Computed values

compound	space group	case	functional	remark	result
amorphous HfO<sub>2</sub> film on a monolayer of WSe<sub>2</sub>	-	O atom (bonded to 3 Hf at 1.99 to 2.18 Å; 3.2 Å from the defect's centre; 6.3 Å into the amorphous HfO2 from the other interface) at an O vacancy (charge +2; 6.4 Å into the amorphous HfO2 from the interface) in a stack	r2SCAN ΔSCF on HSE06+D3(BJ) geometries	atoms' shifts narrowly missed their lab check; one small model of the interface; includes a wider rearrangement of the stack; an unsure alignment; atoms move off their sites; the defect has rebonded away from its first site	core-level O 1s binding-energy shift (relative to the mean line inside the amorphous HfO2 without the defect) 0.50 eV
CH<sub>3</sub>CH(CH<sub>3</sub>)NH<sub>2</sub> adsorbed on the Al/Cu-terminated (001) surface of η2-CuAl, indexed with b < c < a	-	-	r2SCAN+rVV10//rev-vdW-DF2	the same calculation in rev-vdW-DF2 missed its lab check	adsorption energy (negative if bound) -1.54 eV; formation energy (against CH4(g), NH3(g) and H2(g)) 0.80 eV
NbN	P-6m2	Ga migration by the interstitial mechanism	r2SCAN	-	Bader charge of Ga (at the transition state) 0.70 e; magnetic moment of Ga (at the transition state) 0 μB; relaxation volume (at the transition state) 23.9 Å³; shortest Ga-N distance (at the transition state) 1.85 Å; shortest Ga-Nb distance (at the transition state) 2.23 Å
chd* → cyclo[CH<sub>2</sub>CHCHCHCHCH]* + H* over ruthenium (0001) precovered with 11.8 fluorine atoms per nm²	-	1.02 nm² cell, chd: 1,3-cyclohexadiene	harmonic transition-state theory on r2SCAN+rVV10//rev-vdW-DF2	the same calculation in rev-vdW-DF2 missed its lab check on clean surfaces' barriers; includes a transfer of charge that depends on the cell, and is probably overstated; the barrier may be too low, as DFT didn't follow the whole path; may be too fast, as any rise to the separated fragments isn't counted	log10 of the forward rate constant in s⁻¹ (200 °C) 6.0; log10 of the forward rate constant in s⁻¹ (300 °C) 7.0; log10 of the forward rate constant in s⁻¹ (400 °C) 7.8
pristine (-111) facet of m-HfO<sub>2</sub>	-	recoil ejection of Hf from the surface, kick 50° from the outward normal at a random open azimuth to the Hf atom, which has 6 Hf-O bonds to the surface and lies 0.91 Å below the highest atom, 1.31 nm² cell at 0 K, one trajectory after a recoil of 37.87 eV, the departing fragment being the kicked atoms with any ligands that hung on them, less any that have broken away	r2SCAN molecular dynamics	-	rise of the departing fragment (at 113.16 fs) 3.53 Å; rise of the departing fragment (at 141.49 fs) 4.00 Å; rise of the departing fragment (at 176.2 fs) 4.53 Å; rise of the departing fragment (at 205.92 fs) 5.02 Å
Si<sub>2</sub>N<sub>2</sub>O	-	struck O lattice atom, single 22.6 eV recoil event, 200-atom sinoite supercell with a > b > c at 0 K, struck atom 2-fold coordinated by Si, momentum along [-0.39 1 -0.21], at 48° to the direction of a bonded atom, initial line of flight passing 0.6 Å from the N atom 2.6 Å ahead	r2SCAN molecular dynamics	-	distance of the struck atom from its site (at 2.73 fs) 0.44 Å; distance of the struck atom from its site (at 4.1 fs) 0.65 Å; distance of the struck atom from its site (at 5.52 fs) 0.85 Å; distance of the struck atom from its site (at 8.61 fs) 1.25 Å; distance of the struck atom from its site (at 12.83 fs) 1.73 Å; distance of the struck atom from its site (at 18.96 fs) 2.30 Å
gaseous Ta(NEt)H3	-	name: (ethylimido)trihydridotantalum	binary-encounter-Bethe (BEB) theory on G0W0 levels//ωB97X-D3(BJ)	not checked against measurements	total electron-impact ionization cross section at 10 eV 0.000331 Å²; total electron-impact ionization cross section at 12 eV 0.714 Å²; total electron-impact ionization cross section at 15 eV 2.73 Å²; total electron-impact ionization cross section at 20 eV 6.30 Å²; total electron-impact ionization cross section at 30 eV 10.9 Å²; total electron-impact ionization cross section at 50 eV 14.2 Å²
amorphous InGaZnO4	-	O atom (bonded to 2 In and 1 Zn; 3.52 Å from the defect) at an O vacancy with one H 3.5 Å away (charge -1; as H on metal; the missing O was bonded to 3 In and 1 Zn; the metals nearest to the vacant site are Zn at 1.5 Å, Zn at 1.7 Å, Zn at 1.8 Å, Zn at 2.4 Å and Zn at 3.2 Å)	r2SCAN	not checked against measurements; a learned potential made the glass; metals trap two of the electrons, and in HSE06 such forms are almost never as stable as charge +1; includes a lasting rearrangement of the glass; without the cell's charged background, about 0.2 eV higher per unit of positive charge; with the core hole its sign may differ	initial-state O 1s binding-energy shift (relative to its element's mean in the defect-free film) -0.46 eV; initial-state O 1s binding-energy shift (relative to the same atom without the defect) 0.16 eV